{"formula": "Cs₄HgCdSn₂", "sg": "P1̄, no. 2", "xc": "r²SCAN+rVV10", "net magnetization [μB per atom]": 0.00}
{"formula": "SrGe₂As₂", "sg": "P4₂mc, no. 105", "case": "temperature: 300, bands: hse06, carriers: holes, doping: 19", "xc": "phonons at Γ and the response to a field (r²SCAN)", "static permittivity entered in the AMSET transport calculation": 21.1, "effective polar phonon frequency in energy units [meV]": 16}
{"formula": "RbZnAuTe₂", "sg": "Cmme, no. 67", "xc": "hybrid DFT (HSE06)", "calculated Eg (direct) [eV]": 2.60, "calculated band-gap energy (incl. SOC) [eV]": 1.99, "ρ [g/cm^3]": 5.81, "E_compound − E_competing phases [meV/atom]": 34}
{"formula": "Tl₂In₁₀Sn₃Te₁₉", "sg": "C2, no. 5", "xc": "r²SCAN+rVV10", "κ_lat along the a axis at room temperature from the phonon Boltzmann equation in r2SCAN [W/(m·K)]": 0.29, "κph(300 K) parallel to b from the Peierls–Boltzmann equation at the r²SCAN level [W/(m·K)]": 0.24, "κL,c(300 K) from DFT (r2SCAN) + phonon BTE [W/(m·K)]": 0.22, "phonon MFP at 50% of cumulative κL at room temperature from the Boltzmann transport equation with r2SCAN [nm]": 25.7, "κL (avg., isotopically pure, 300 K, r2SCAN-BTE) [W/(m·K)]": 0.25, "four-phonon (4ph) share of scattering among the phonons responsible for heat transport at room temperature from the Peierls–Boltzmann equation in r2SCAN [%]": 17.2}
{"formula": "Cs₂HgTiO₄", "sg": "P2₁/m, no. 11", "xc": "r²SCAN+U", "volume per atom [Å^3/atom]": 20.1}
{"formula": "MnGaN₂", "sg": "Pna2₁, no. 33", "xc": "hybrid DFT (HSE06)", "calculated Eg (direct) [eV]": 1.06}
{"formula": "LiPdBe₄", "sg": "F4̄3m, no. 216", "xc": "DFT-PBEsol", "electrical resistivity due to phonon scattering at room temperature along the least resistive direction [μΩ·cm]": 12.13, "ratio of the resistivity along the least conductive direction to that along the most conductive": 1.00, "Ziman resistivity ρe-ph at T = 77 K [μΩ·cm]": 0.69, "phonon-limited TCR at room temperature [% per K]": 0.501, "Drude scattering time τ at room temperature [fs]": 12.3, "plasma frequency (PBEsol) [eV]": 5.73}
{"formula": "ZnBiSb", "sg": "P4₁2₁2, no. 92", "case": "temperature: 600, bands: hse06, carriers: electrons, doping: 19", "xc": "strained cells' levels (r²SCAN, without spin-orbit coupling)", "conduction-band deformation potential [eV]": 1.3}